Simulation summary

* flat, adsorbate-free fcc Ir(311) surface, primitive surface mesh: r2SCAN meta-GGA relaxation of the top interlayer spacing (negative if it contracts) -24.3 %